Computed values

10H-ZnS (P63mc), -3% uniaxial strain along [11-20]
functional: GGA-PBEsol
lattice constant a: 3.793 Å
c: 31.11 Å
mass density: 4.268 g/cm³
average nearest-neighbor distance: 2.306 Å
d_min(S–first shell): 2.306 Å
longest S–neighbour distance in the first coordination sphere: 2.318 Å
observed: unstrained ZnS (wurtzite 10H, P63mc): a = 3.824, c = 31.2 Å; unstrained ZnS (wurtzite, P63mc): density 4.1 g/cm³ (300 K)

ordered Ga0.5Al0.5Sb (R3m, #160)
functional: optB88-vdW
remark: doubtful: it includes the strain energy of another functional's geometry
relative energy vs. P-4m2 ordering: -1.226 meV per atom

BaSrTi2O6 (Pmm2, #25)
functional: GGA-PBEsol
formation enthalpy: -3.2 eV/atom

Pd2Ge (P63/mmc, #194)
functional: LAK
calculated bandgap: 0.0 eV